a freestanding (100)-oriented film of rocksalt MgO (Fm-3m, 7 cation layers thick) (3×3 cell with bare faces: 1 Sr substituted for Mg, 79 Å² cell, dopant layer = 2nd cation layer from the surface) was studied in r2SCAN on r2SCAN+rVV10 geometries (remark: the same calculation in r2SCAN+rVV10 missed its lab check), where its segregation energy from the film's middle (negative if favorable) equals -0.143 eV per Sr.
a vacuum-separated ZrO₂ (001) slab containing 6 cation planes and constructed from the antipolar orthorhombic structure (space group Pbca) (hkl for a 10.1 × 5.3 × 5.1 Å cell, adsorbate-free, 1 Zr → Sr substitution + 1 O vacancy per 53 Å² cell, Sr in cation layer 2 (surface = 1)) was studied in r2SCAN+rVV10 (remark: this method missed its lab check; includes a lasting rearrangement of the host; the doped film is only metastable with the dopants in the middle; includes a rearrangement of a face with the dopants in the middle), where its segregation energy from the film's middle (negative if favorable) equals -1.178 eV per Sr.